Crystal; Space group; Method; Remark; Result
Ca₃MnCuO₅; No. 44; DFT-PBEsol; -; cell volume per atom 12 Å³/atom
Cs₂CdCl₃I; No. 107; DFT-HSE06; -; theoretical minimum direct band gap 3.790 eV
PbMgSSe; No. 160; DFT-PBEsol; without LO-TO splitting; ω_max(Γ) 231 cm-1
SrCa₂Sb₂; No. 164; DFT-PBEsol; -; formation energy per atom -1.0 eV atom⁻¹